The recoil ejection of ZnBr from the surface of restructured form of amorphous InGaZnO4 with OH, subsequently with OH swapped for Br at 6.9/nm² (kick along the outward normal to the group ZnBr as a whole with ligands that it shared with its neighbours, which has 2 Zn-O, 1 Zn-Br, 1 Br-In and 1 Br-Zn bonds to the surface and whose Zn lies 1.66 Å below the highest atom, 1.16 nm² cell at 0 K) was studied in r²SCAN (remark: a learned potential made the glass), where its q_Bader of the kicked Zn (before the kick) equals 1.19 e, its average QTAIM charge of the Br atoms directly bonded to it before the impulse equals -0.54 e, its average QTAIM charge of the In atoms directly bonded to it before the impulse equals 1.70 e, its average QTAIM charge of the O atoms directly bonded to it before the impulse equals -1.26 e and its average QTAIM charge of the Zn atoms directly bonded to it before the impulse equals 1.22 e.